Computed values

Q: What does DFT-r2SCAN give for B_{Ga}-Ga_{i} in alpha-GaN (charge 0, Cs symmetry, local vibrational mode: the 4th highest of 4, in a phonon gap)?
A: The KE(defect B)/KE(mode) is 0.69, the fraction of the mode's kinetic energy on a Ga atom 2.01 Å from the defect's B atom is 0.07, the fraction of the mode's kinetic energy on a Ga atom 1.99 Å from the defect's B atom is 0.05 and the angle between the c axis and the displacement of the defect B atom is 89 degrees.